DFT results

Formula  Symmetry  Case  Method  Remark  Surface energy per unit area [J/m^2]
Y₄HfN₅ (yttrium hafnium nitride)  #87  (110) surface, 10.7 Å film  r2SCAN  -  1.86
Ta₄C₂N  #166  (112̄0) surface, 6.2 Å film  r2SCAN  -  3.28
Zr4Ru  I4/m  (110) surface, 11.0 Å film  PBEsol  -  1.70
NaHgF₃ (sodium mercury fluoride)  #161  (112̄0) surface, 5.9 Å film  r2SCAN  -  0.32
intermetallic Pd₂Al  #62  (100) surface, 5.4 Å film  WC  doubtful: it includes the strain energy of another functional's geometry  1.97
intermetallic NiSn₃  #176  (101̄0) surface, 12.2 Å film  LDA  -  0.55
MgCoAs  Pnma  (110) surface, 10.1 Å film  r2SCAN  doubtful  1.26
CoNi₄Si₁₀ (cobalt nickel silicide)  #87  (100) surface, 8.5 Å film  SevenNet-l3i5 (machine-learned potential)  -  1.24
UVC₂ (uranium vanadium carbide)  #62  (100) surface, 11.0 Å film  r2SCAN  doubtful  3.10
intermetallic Ti₂CoPd  #123  (110) surface, 5.9 Å film  r2SCAN+rVV10  doubtful  2.17
Hf₄C₃N  #123  (110) surface, 6.9 Å film  PBEsol  -  1.90
SrCaMgP2  Cmc21  (110) surface, 8.2 Å film  HSE06  -  1.09
intermetallic Ta₃Mo₅  #107  (100) surface, 11.2 Å film  PBEsol  -  3.06
intermetallic NbFeIrAl  #216  (110) surface, 6.4 Å film  PBEsol  doubtful  2.28
Ca2PtPd  Fm-3m  (110) surface, 4.9 Å film  HSE06  doubtful: it includes the strain energy of another functional's geometry  0.72
Ba2SrCa  F-43m  (110) surface, 16.6 Å film  r2SCAN+SOC  -  0.38